First-principles data

r2SCAN+rVV10 gives monolayer MoSi2N4 on W(100) an unrelaxed work of separation W_sep of 1.056 J m-2, a monolayer–substrate separation of 2.35 Å, a work function Φ of the contact of 4.187 eV and a vacuum level (VL) shift due to the added sheet of -0.725 eV.

r2SCAN+rVV10 predicts that the Pt(111)/1L-TiS₃ junction has an unrelaxed work of separation W_sep of 1.418 J m-2, a monolayer–substrate separation of 2.295 Å, a work function Φ of the contact of 5.800 eV and a vacuum level (VL) shift due to the added sheet of -0.858 eV.

r2SCAN+rVV10 predicts that the Pb(110)/1L-InSe junction has an unrelaxed work of separation W_sep of 0.357 J m-2, a monolayer–substrate separation of 2.982 Å, a work function Φ of the contact of 3.760 eV and a vacuum level (VL) shift due to the added sheet of 0.472 eV.

r2SCAN+rVV10 predicts that the RhTe₂/1L-BiOI junction has an unrelaxed work of separation W_sep of 0.239 J m-2, a monolayer–substrate separation of 3.604 Å, a work function Φ of the contact of 5.193 eV and a vacuum level (VL) shift due to the added sheet of -0.225 eV.

r2SCAN+rVV10 predicts that the HfTe₂/1L-WSe₂ junction has an unrelaxed work of separation W_sep of 0.265 J m-2, a monolayer–substrate separation of 3.612 Å, a work function Φ of the contact of 4.879 eV and a vacuum level (VL) shift due to the added sheet of -0.055 eV.

r2SCAN+rVV10 predicts that the Re(0001)/1L-PdS₂ junction (remark: the sheet didn't stay whole) has an unrelaxed work of separation W_sep of 3.503 J m-2, a monolayer–substrate separation of 2.064 Å, a work function Φ of the contact of 4.985 eV and a vacuum level (VL) shift due to the added sheet of 0.523 eV.

r2SCAN+rVV10 predicts that the NiSi₂(110)/1L-MoSi₂N₄ junction has an unrelaxed work of separation W_sep of 0.339 J m-2, a monolayer–substrate separation of 3.471 Å, a work function Φ of the contact of 4.799 eV and a vacuum level (VL) shift due to the added sheet of -0.377 eV.

r2SCAN+rVV10 gives the Mo(100)/1L-SnO junction (remark: the sheet didn't stay whole) an unrelaxed work of separation W_sep of 2.987 J m-2, a monolayer–substrate separation of 2.259 Å, a work function Φ of the contact of 3.906 eV and a vacuum level (VL) shift due to the added sheet of 0.196 eV.

r2SCAN+rVV10 predicts that the Ca₂N/1L-ZrS₃ junction (remark: the sheet didn't stay whole) has an unrelaxed work of separation W_sep of 3.242 J m-2, a monolayer–substrate separation of 2.329 Å, a work function Φ of the contact of 3.624 eV and a vacuum level (VL) shift due to the added sheet of 1.442 eV.

r2SCAN+rVV10 gives the ZrN(100)/1L-MoSi₂N₄ junction an unrelaxed work of separation W_sep of 0.687 J m-2, a monolayer–substrate separation of 2.972 Å, a work function Φ of the contact of 2.222 eV and a vacuum level (VL) shift due to the added sheet of 1.119 eV.

r2SCAN+rVV10 predicts that the NiTe₂/1L-α-In₂Se₃ (octahedral In down) junction has an unrelaxed work of separation W_sep of 0.303 J m-2, a monolayer–substrate separation of 3.321 Å, a work function Φ of the contact of 4.642 eV and a vacuum level (VL) shift due to the added sheet of -0.771 eV.

r2SCAN+rVV10 predicts that the VS₂/1L-WSSe (S side down) junction has an unrelaxed work of separation W_sep of 0.343 J m-2, a monolayer–substrate separation of 3.144 Å, a work function Φ of the contact of 5.686 eV and a vacuum level (VL) shift due to the added sheet of -0.933 eV.

r2SCAN+rVV10 predicts that the Pt(111)/1L-PtSe₂ junction has an unrelaxed work of separation W_sep of 1.487 J m-2, a monolayer–substrate separation of 2.296 Å, a work function Φ of the contact of 5.826 eV and a vacuum level (VL) shift due to the added sheet of -0.699 eV.

r2SCAN+rVV10 predicts that monolayer ZrNCl on Al(111) has an unrelaxed work of separation W_sep of 0.283 J m-2, a monolayer–substrate separation of 3.535 Å, a work function Φ of the contact of 4.169 eV and a vacuum level (VL) shift due to the added sheet of 0.576 eV.

r2SCAN+rVV10 predicts that the Pt₃Sn(111)/1L-MoTe₂ junction has an unrelaxed work of separation W_sep of 1.122 J m-2, a monolayer–substrate separation of 2.726 Å, a work function Φ of the contact of 5.263 eV and a vacuum level (VL) shift due to the added sheet of -0.945 eV.

r2SCAN+rVV10 predicts that monolayer α-In2Se3 (tetrahedral In down) on NiAl(110) has an unrelaxed work of separation W_sep of 0.350 J m-2, a monolayer–substrate separation of 3.18 Å, a work function Φ of the contact of 4.878 eV and a vacuum level (VL) shift due to the added sheet of 0.983 eV.